DFT results

Sc6GeTe3Se2 (C2/m) | DFT-r2SCAN | average QTAIM atomic volume of Sc: 12.1 Å³ | average QTAIM atomic volume of Ge: 31.8 Å³ | average QTAIM atomic volume of Te: 37.2 Å³ | average QTAIM atomic volume of Se: 30.3 Å³
CaInSb (I4/mmm) | r²SCAN+rVV10 | bare conduction-electron plasma energy E_p: 3.60 eV | minimum unscreened ħω_p over polarizations: 2.94 eV | lowest bulk plasmon energy: 12.47 eV | −Re(ε)/Im(ε) at a wavelength of 633 nm: 0.31 | solar absorptivity of the opaque material: 42 % | visible light transmission (VLT) through a 10 nm film: 26 %